Calculated properties

Compound, Symmetry, Case, Theory, Remark, Result
A-La2O3, -, Cl interstitial, r2SCAN, the spin is unsure; a lower state may be missing; the guest may have taken a host atom's site, unpaired electrons (charge +2) 1; unpaired electrons (charge 0) 1
α-As2Te3, -, "substitutional Cr impurity at the As site, 4i Wyckoff site, 6 Te neighbours, mean distance 2.87 Å", r²SCAN+rVV10, -, "unpaired electrons (charge 0) 3; local moment on the Cr atom (charge 0, in its PAW sphere) 2.87 μB"
4H-SiC, -, "substitutional Fe impurity at the C site, at the 2a Wyckoff position with 4 Si nearest neighbours, average distance 1.89 Å", r2SCAN, -, "unpaired electrons (charge +3) 3; unpaired electrons (charge +2) 2; unpaired electrons (charge +1) 1; unpaired electrons (charge 0) 0.0; unpaired electrons (charge -2) 0.0; local moment on the Fe atom (charge +3, in its PAW sphere) 2.41 μB"
ZnTe, -, substitutional Cu impurity at the Zn site, r²SCAN+rVV10, -, "unpaired electrons (charge 0) 1; unpaired electrons (charge -1) 0.0; local moment on the Cu atom (charge 0, in its PAW sphere) 0.14 μB"
2H-WSe2, -, substitutional N impurity at the Se site, r²SCAN+rVV10, -, "unpaired electrons (charge 0) 1; unpaired electrons (charge -1) 0.0; local moment on the N atom (charge 0, in its PAW sphere) 0.15 μB"
3R-MoS2, R3m, interstitial Ti, r²SCAN+rVV10, the spin is unsure; a lower state may be missing, "unpaired electrons (charge +2) 2; local moment on the Ti atom (charge +2, in its PAW sphere) 1.30 μB"
WO3, "P21/c, monoclinic", Cu interstitial, r2SCAN, the spin is unsure; a lower state may be missing, "unpaired electrons (charge +3) 0.0; unpaired electrons (charge +2) 1; unpaired electrons (charge +1) 0.0; local moment on the Cu atom (charge +2, in its PAW sphere) 0.62 μB"
B-Ta2O5, "C2/c, monoclinic", Cr interstitial, r2SCAN, a lower state may be missing, "unpaired electrons (charge 0) 0.0; local moment on the Cr atom (charge +5, in its PAW sphere) 1.11 μB; local moment on the Cr atom (charge +4, in its PAW sphere) 1.86 μB; local moment on the Cr atom (charge +3, in its PAW sphere) 2.56 μB; local moment on the Cr atom (charge +2, in its PAW sphere) 2.14 μB; local moment on the Cr atom (charge +1, in its PAW sphere) 1.60 μB"
wurtzite BeO, "P63mc, hexagonal", Cu interstitial, r2SCAN, the spin is unsure; a lower state may be missing, "unpaired electrons (charge +3) 2; unpaired electrons (charge +2) 1; unpaired electrons (charge +1) 0.0; unpaired electrons (charge -1) 0.0; local moment on the Cu atom (charge +3, in its PAW sphere) 0.91 μB; local moment on the Cu atom (charge +2, in its PAW sphere) 0.62 μB"
cubic AlP, -, substitutional F impurity at the P site, r2SCAN, -, "unpaired electrons (charge +2) 0.0; unpaired electrons (charge +1) 1; unpaired electrons (charge 0) 0.0; local moment on the F atom (charge +1, in its PAW sphere) 0.02 μB"
MgAl2O4 spinel, Fd-3m, Hf on Mg's site, r2SCAN, the spin is unsure, "unpaired electrons (charge +2) 0.0; unpaired electrons (charge +1) 1; unpaired electrons (charge 0) 2; local moment on the Hf atom (charge +1, in its PAW sphere) 0.57 μB; local moment on the Hf atom (charge 0, in its PAW sphere) 1.01 μB"
zinc-blende CdS, F-43m, Mo on Cd's site, r2SCAN, the spin is unsure, "unpaired electrons (charge +2) 2; unpaired electrons (charge +1) 3; local moment on the Mo atom (charge +2, in its PAW sphere) 1.57 μB; local moment on the Mo atom (charge +1, in its PAW sphere) 2.30 μB"
gamma-InSe, -, "substitutional P impurity at the Se site, at the 3a Wyckoff position with 3 In nearest neighbours, average distance 2.65 Å", r²SCAN+rVV10, -, "unpaired electrons (charge 0) 1; unpaired electrons (charge -1) 0.0; local moment on the P atom (charge 0, in its PAW sphere) 0.09 μB"
ordered Sc0.125Al0.875N, "Cm, monoclinic", "substitutional In impurity at the Al site, atomically ordered alloy, substitution at the 2a Wyckoff site, 4 neighbouring N atoms, average site–N distance 1.91 Å", r2SCAN, -, "unpaired electrons (charge 0) 0.0; unpaired electrons (charge -1) 1; unpaired electrons (charge -2) 0.0; local moment on the In atom (charge -1, in its PAW sphere) 0.15 μB"
α-Si3N4, P31c, interstitial Pd, r2SCAN, the spin is unsure; a lower state may be missing, "unpaired electrons (charge +1) 1; unpaired electrons (charge 0) 0.0; unpaired electrons (charge -2) 0.0; unpaired electrons (charge -4) 0.0; local moment on the Pd atom (charge +1, in its PAW sphere) 0.72 μB"
ZnInGaO4, "R3m, rhombohedral", substitutional Na impurity at the Zn site, r2SCAN, -, unpaired electrons (charge 0) 1; unpaired electrons (charge -1) 0.0
hexagonal BN, -, Co interstitial, r²SCAN+rVV10, a lower state may be missing, "unpaired electrons (charge +1) 2; unpaired electrons (charge 0) 1; unpaired electrons (charge -1) 0.0; local moment on the Co atom (charge +1, in its PAW sphere) 1.85 μB; local moment on the Co atom (charge 0, in its PAW sphere) 1.10 μB"
HfZrO4, P-1, "H on O's site, an ordered alloy, on the 2i site with 1 Hf + 2 Zr + 1 O neighbours at a mean 2.20 Å", r2SCAN, -, unpaired electrons (charge +1) 0.0; unpaired electrons (charge 0) 1; unpaired electrons (charge -1) 0.0
2H-MoSe2, P63/mmc, P on Se's site, r²SCAN+rVV10, -, "unpaired electrons (charge 0) 1; unpaired electrons (charge -1) 0.0; local moment on the P atom (charge 0, in its PAW sphere) 0.10 μB"
low quartz (SiO2), -, P interstitial, r2SCAN, the spin is unsure; a lower state may be missing, unpaired electrons (charge +3) 0.0; unpaired electrons (charge +2) 1; unpaired electrons (charge +1) 0.0; unpaired electrons (charge 0) 1; unpaired electrons (charge -1) 0.0; unpaired electrons (charge -3) 0.0
rutile (TiO2), -, Ta interstitial, r2SCAN, the spin is unsure; a lower state may be missing; the guest may have taken a host atom's site, unpaired electrons (charge +5) 0.0
baddeleyite-type HfO2, -, substitutional Sc impurity at the Hf site, r2SCAN, -, unpaired electrons (charge +1) 0.0; unpaired electrons (charge 0) 1; unpaired electrons (charge -1) 0.0
YAl3N4, Cm, "Zn on Y's site, an ordered alloy", r2SCAN, -, "unpaired electrons (charge +1) 0.0; unpaired electrons (charge 0) 1; unpaired electrons (charge -1) 0.0; local moment on the Zn atom (charge 0, in its PAW sphere) 0.03 μB"
MgO, -, substitutional Nb impurity at the Mg site, r2SCAN, the spin is unsure, "unpaired electrons (charge +3) 0.0; unpaired electrons (charge +2) 1; unpaired electrons (charge +1) 2; unpaired electrons (charge 0) 3; local moment on the Nb atom (charge +2, in its PAW sphere) 0.76 μB; local moment on the Nb atom (charge +1, in its PAW sphere) 1.48 μB"
ZrO2, P42/nmc, Al on Zr's site, r2SCAN, -, unpaired electrons (charge +2) 1; unpaired electrons (charge +1) 0.0; unpaired electrons (charge -1) 0.0
α-Al2O3, R-3c, Mo on Al's site, r2SCAN, the spin is unsure, "unpaired electrons (charge -3) 0.0; local moment on the Mo atom (charge +2, in its PAW sphere) 0.84 μB; local moment on the Mo atom (charge +1, in its PAW sphere) 1.68 μB; local moment on the Mo atom (charge 0, in its PAW sphere) 2.53 μB; local moment on the Mo atom (charge -1, in its PAW sphere) 1.72 μB; local moment on the Mo atom (charge -2, in its PAW sphere) 0.88 μB"
Si2ON2, Cmc21, interstitial Cr, r2SCAN, a lower state may be missing, "unpaired electrons (charge +2) 4; unpaired electrons (charge +1) 5; unpaired electrons (charge -2) 2; local moment on the Cr atom (charge +2, in its PAW sphere) 3.38 μB; local moment on the Cr atom (charge +1, in its PAW sphere) 3.91 μB; local moment on the Cr atom (charge -2, in its PAW sphere) 2.12 μB"
ordered In0.125Al0.875N, "Cm, monoclinic", "substitutional Mg impurity at the In site, ordered alloy", r2SCAN, -, unpaired electrons (charge 0) 1; unpaired electrons (charge -1) 0.0
ferroelectric LiNbO3, "R3c, rhombohedral", substitutional Ru impurity at the Li site, r2SCAN, the spin is unsure, unpaired electrons (charge +7) 0.0; unpaired electrons (charge +6) 1; unpaired electrons (charge +5) 2; unpaired electrons (charge +4) 3; unpaired electrons (charge +3) 2; unpaired electrons (charge +2) 1
InP, -, substitutional Co impurity at the In site, r²SCAN+rVV10, -, "unpaired electrons (charge +2) 0.0; unpaired electrons (charge 0) 2; unpaired electrons (charge -1) 3; local moment on the Co atom (charge 0, in its PAW sphere) 2.01 μB; local moment on the Co atom (charge -1, in its PAW sphere) 2.23 μB"
ordered Ge0.25Si0.75, "P-4m2, tetragonal", "substitutional Te impurity at the Ge site, ordered alloy", r2SCAN, -, "unpaired electrons (charge +2) 0.0; unpaired electrons (charge +1) 1; unpaired electrons (charge 0) 0.0; local moment on the Te atom (charge +1, in its PAW sphere) 0.02 μB"
trigonal YOF, -, substitutional C impurity at the O site, r2SCAN, the spin is unsure, "unpaired electrons (charge -2) 0.0; local moment on the C atom (charge +2, in its PAW sphere) 0.70 μB; local moment on the C atom (charge +1, in its PAW sphere) 0.35 μB; local moment on the C atom (charge 0, in its PAW sphere) 0.78 μB; local moment on the C atom (charge -1, in its PAW sphere) 0.37 μB"